Computed values

| formula | symmetry | method | result |
|---|---|---|---|
| AgTlTe | P-6m2 | MACE-MPA-0 (machine-learned potential) | Hill shear modulus 8.81 GPa; Hill-averaged Young's modulus 23.96 GPa; relative energy vs. the Pnma polymorph 14.97 meV per atom; ν (Hill average) 0.359; polycrystalline longitudinal sound velocity 2.292 km/s; polycrystalline shear wave velocity 1.074 km/s |
| Na3TlI4 | Cmmm | LDA | Hill shear modulus 9.24 GPa; Hill-averaged Young's modulus 24.17 GPa; ν (Hill average) 0.308; polycrystalline longitudinal sound velocity 2.603 km/s; polycrystalline shear wave velocity 1.371 km/s; Debye temperature ΘD from the average sound velocity 142.3 K |